First-principles data

According to hybrid DFT (HSE06), the (0 0 1) facet of BaPdSn in #198 (thickness t = 10.6 Å) has a N(E) within ~0.2 eV of EF of 0.437 states/eV per atom.
According to hybrid DFT (HSE06), FeCu2Al4 in #139 has a N(E) within ~0.2 eV of EF of 0.352 states/eV per atom.
At the DFT (r2SCAN) level, the (010) surface of Si3CSn2 in Cm (7.7 Å film) shows a N(E) within ~0.2 eV of EF of 0.449 states/eV per atom.
At the DFT-LDA level, a (001)-oriented film of TaRh (~11 Å slab cut parallel to {0001} of the hexagonal parent structure, with Co occupying the outermost Rh sites) shows a N(E) within ~0.2 eV of EF of 1.099 states/eV per atom.
At the DFT-LDA level, the (1 0 1) facet of Y2SiS in #141 (thickness t = 10.1 Å) shows a N(E) within ~0.2 eV of EF of 0.330 states/eV per atom.
According to DFT (PBEsol), the (11-20) surface of Zn2InSb2 in P-3m1 (4.3 Å film) has a N(E) within ~0.2 eV of EF of 0.356 states/eV per atom.
According to hybrid DFT (HSE06), Sr2Pd2Bi3 in #12 has a N(E) within ~0.2 eV of EF of 0.385 states/eV per atom.
According to r2SCAN+D3(BJ), Ba2Mg2Ga in #15 has a N(E) within ~0.2 eV of EF of 0.592 states/eV per atom.